formula	system	method	remark	result
H₂* → 2 H* on Si-precovered Ir(111) (16.5 Si/nm²)	cell cross-section 1.03 nm^2	RPBE//rev-vdW-DF2	not checked against measurements; the surface itself rearranges; the layer has a lower arrangement that the search missed; the layer is metastable	reaction energy for separately adsorbed reactants and products -1.02 eV
dissociation of adsorbed CH₃CHC into CH₂CHC* and H* on Al-terminated θ-CuAl₂(001)	-	rev-vdW-DF2	not checked against measurements	reaction energy for separately adsorbed reactants and products 0.19 eV
a-SiCN:H (21 at.% H, Si₄₆N₃₂C₂₆H₂₈)	reaction Si-C + NH3 → Si-NH2 + H-C of one molecule with one Si-C bond, at one 1.92 Å bond picked for a low transition state, with the attacked Si bonded to 1 H, 1 N and 2 C, and the leaving C to 1 H and 3 Si at angles of 97°, 112° and 133° to the bond	PBE0-D3(BJ) on r2SCAN+rVV10 geometries	the same calculation in r2SCAN+rVV10 missed its lab check on reaction energies; the glass is a bond-switching model; this glass's gap and easiest reactions may be those of defects	net reaction energy E_rxn (reference: molecule in vacuum and empty glass matrix, negative values favorable) -0.60 eV
hydroxylated monoclinic HfO₂(1̄11) surface with 2.3 terminal and 2.3 bridging OH groups per nm²	reaction MoO2Cl2 → MoO2Cl* + Cl*, simulation cell cross-section 1.31 nm²	HSE06-D3(BJ)//r2SCAN+rVV10	not checked against measurements; other bonds change too	ΔEr for forming the adsorbed products from the non-interacting reactants -2.32 eV
reaction MoO2(acac)2* + O* → MoO2(acac)* + CH3C(O)2CHC(CH3)O* on Mo(110)	acac: acetylacetonate	rev-vdW-DF2	this method puts whole depositions too far uphill	reaction energy for separately adsorbed reactants and products -0.24 eV
amorphous SiO₂ with 4.1 OH/nm²	reaction O-H* + (O)2SiH(NMe2)* → (O)3SiH* + HNMe2 (later ligand exchange; following O-H* + SiH(NMe2)3 → O-SiH(NMe2)2* + HNMe2 and then O-H* + O-SiH(NMe2)2* → (O)2SiH(NMe2)* + HNMe2; the grafted Si is bonded to two O of the surface), periodic surface cell, 1.45 nm²	r2SCAN+rVV10	not checked against measurements; one patch of a glass that a learned potential made	best-site reaction energy, products separated 1.05 eV
amorphous Al₂O₃ with 7.2 OH/nm²	reaction Mo(CO)6 → Mo(CO)5* + CO at a full inhibitor layer of (dimethylamino)trimethylsilane (bound by SiMe3(NMe2) + H* → SiC3H9* + C2H7N; 2.7 per nm²), simulation cell cross-section 1.11 nm²	HSE06-D3(BJ)//r2SCAN+rVV10	not checked against measurements; one patch of a glass that a learned potential made; the slab has a lower form	ΔEr for forming the adsorbed products from the non-interacting reactants 1.51 eV
reaction Si(CH3)3(N(C(CH3)(NCH3))(CH3))* → Si(CH3)2(N(C(CH3)(NCH3))(CH3))* + CH3* on Cu(111)	-	optB88-vdW//rev-vdW-DF2	not checked against measurements	reaction energy for separately adsorbed reactants and products 0.39 eV
*SiH₂ → *SiH + *H on the Ni/Si-terminated NiSi(111) facet	-	RPBE//rev-vdW-DF2	not checked against measurements	reaction energy for separately adsorbed reactants and products -0.87 eV
SiF₃_ads → SiF₂_ads + F_ads on silicon-terminated tetragonal WSi₂(112)	-	r2SCAN+rVV10//rev-vdW-DF2	not checked against measurements	reaction energy for separately adsorbed reactants and products -0.14 eV
elementary step CHOH* + * → COH* + H* on Rh(211)	-	optB88-vdW//rev-vdW-DF2	not checked against measurements	reaction energy for separately adsorbed reactants and products -0.32 eV
loss of CH₃C(CH₂)CH₃ from Ti(CH₃C(CH₂)CH₃)Cl₃* to form TiCl₃* + CH₃C(CH₂)CH₃* on γ-TiAl(110) (Al-terminated)	-	rev-vdW-DF2	this method puts whole depositions too far uphill	reaction energy for separately adsorbed reactants and products 0.03 eV
bare W(110) surface	reaction C6H13S* → C6H12 + SH* at a full inhibitor layer of hexanethiol (bound by HexSH → C6H13S* + ½ H2; 6.1 per nm²), simulation cell cross-section 1.48 nm²	RPBE//r2SCAN+rVV10	r2SCAN+rVV10 missed its lab check on layers' densities and losses; the product isn't quite the equation's; the reference surface relaxed to a lower form	ΔEr (products adsorbed on the surface) 1.47 eV
surface reaction CH₃C(CH)NCCH₂_ads → CH₃CCH_ads + CH₂CN_ads on CoSi₂(111), Si termination	-	r2SCAN+rVV10//rev-vdW-DF2	not checked against measurements	reaction energy for separately adsorbed reactants and products 0.04 eV
*HCHO → *HCO + *H on the Al/Rh-terminated RhAl(110) facet	-	RPBE//rev-vdW-DF2	not checked against measurements	reaction energy for separately adsorbed reactants and products -0.32 eV
elementary step *SiH₂Br₂ → *SiHBr₂ + *H on the Si/Ti-terminated (131) facet of TiSi₂ (C54 structure, a < b < c)	-	optB88-vdW//rev-vdW-DF2	not checked against measurements; an adsorbate has partly split	reaction energy for separately adsorbed reactants and products -0.43 eV
the reaction TiI4* → TiI3* + I* on Si-terminated TiSi(210) (axes b < c < a)	-	RPBE//rev-vdW-DF2	this method puts whole depositions too far uphill	reaction energy for separately adsorbed reactants and products -0.34 eV
the reaction cyclo[C(CH3)CH2CH2CH2CH2]* → cyclo[C(CH3)CH2CH2CH2CH]* + H* on Al/Sc-terminated Al3Sc(111)	-	r2SCAN+rVV10//rev-vdW-DF2	not checked against measurements	reaction energy for separately adsorbed reactants and products -0.14 eV
reaction Ni(CH3CH(CH3)NC(CH3)NC(CH3)CH3)* → Ni* + CH3CH(CH3)NC(CH3)NC(CH3)CH3* on Ni-terminated δ-Ni2Si(100) (axes b < a < c)	-	rev-vdW-DF2	this method puts whole depositions too far uphill	reaction energy for separately adsorbed reactants and products 0.13 eV
MoI(a) → Mo(a) + I(a) dissociation step on the Si-terminated Mo₃Si(110) facet	-	RPBE//rev-vdW-DF2	this method puts whole depositions too far uphill	reaction energy for separately adsorbed reactants and products 0.89 eV
AlN(0001) surface terminated by NH₂ on three quarters of the top Al and by NH₃ on the remaining quarter	reaction Mo(C6H6)2 → Mo(C6H6)* + C6H6, simulation cell cross-section 1.00 nm²	rev-vdW-DF2//r2SCAN+rVV10	not checked against measurements; a structure isn't fully relaxed; the polar slab has an unscreened field	net reaction energy with reactants and products at infinite separation 0.94 eV
the reaction SiClF2* → SiClF* + F* on Ru/Si-terminated CsCl-type RuSi(110)	-	optB88-vdW//rev-vdW-DF2	not checked against measurements	reaction energy for separately adsorbed reactants and products 0.69 eV
step in which adsorbed Al(C₂H₅)₂ and adsorbed NiCl₂ react to give adsorbed Al(C₂H₅)₂Cl and adsorbed NiCl on Al/Ni-terminated NiAl(110)	-	RPBE//rev-vdW-DF2	this method puts whole depositions too far uphill	reaction energy for separately adsorbed reactants and products 0.01 eV
*AlClI₃ → *AlClI₂ + *I on the Al/Ir-terminated IrAl(110) facet	-	rev-vdW-DF2	this method puts whole depositions too far uphill; a bond is so stretched that an adsorbate may be little more than its pieces	reaction energy for separately adsorbed reactants and products -0.56 eV